Simulation summary

* Ta<sub>5</sub>Te<sub>2</sub> in I4/mmm, no. 139, two-dimensional structure, thickness 1 layer: rVV10 DOS near E<sub>F</sub> (about ±0.2 eV) 0.692 states/eV per atom
* HfTiSi in P4/nmm: PET-OMat-S (machine-learned potential) G<sub>VRH</sub> 56.86 GPa, VRH Young's modulus 149.3 GPa, second-order elastic constant C<sub>11</sub> 164.9 GPa, second-order elastic constant C<sub>12</sub> 127.8 GPa, second-order elastic constant C<sub>13</sub> 90.06 GPa, second-order elastic constant C<sub>33</sub> 260.0 GPa
* BaPd2Ag4 in I4/mmm, neutral Ba vacancy, 28-atom cell: r²SCAN+SOC DOS near E<sub>F</sub> (about ±0.4 eV) 0.354 states/eV per atom
* Sr<sub>5</sub>Ca<sub>2</sub>(001) surface in C2/c, no. 15, 15.9 Å thick film: r2SCAN meta-GGA vacuum work function 2.57 eV
* CdAlSbSe(11-20) surface in R3m, no. 160, 19.5 Å thick film: HSE12s calculated energy gap 1.60 eV
* Pd6AuZn2, (010) film, about 11 Å thick ({001} on the underlying tetragonal axes), with Pt for the outermost Pd: HSE06 hybrid DFT calculated energy gap 0.00 eV
* CdCl2-type CdBr2 in R-3m, sheet, 2 layers: HSE06@PBE electron affinity (EA) 3.80 eV
* BaMg<sub>2</sub>AgIn in I4mm, no. 107, neutral Mg monovacancy, 45-atom cell, μ<sub>i</sub> = μ<sub>i</sub>(pure element): r2SCAN meta-GGA E<sub>f</sub> 1.07 eV
* Sr<sub>2</sub>In<sub>3</sub>Bi<sub>2</sub>(100) surface in C2/m, no. 12, 5.6 Å thick film: DFT (PBEsol) vacuum work function 3.42 eV
* Ti<sub>4</sub>Pt<sub>3</sub>NiGe<sub>4</sub> in Amm2, no. 38, neutral Ge monovacancy (next to 1 Ni, 3 Pt and 6 Ti), supercell size: 24 atoms: HSE06 hybrid DFT calculated maximum gap around the Fermi energy 0.295 eV, calculated energy gap between occupied and unoccupied states 0.000 eV
* AgCuHgSiSe<sub>4</sub> in I-4, no. 82, substitutional Au impurity at the Hg site, 1 out of 4: r²SCAN+D3(BJ) (remark: doubtful: it includes the strain energy of another functional's geometry) energy of substitution 0.85 eV
* Pb<sub>5</sub>CdSe<sub>6</sub>(010) surface in C2/m, no. 12, 19.1 Å thick film: DFT (PBEsol) electron affinity (EA) 4.08 eV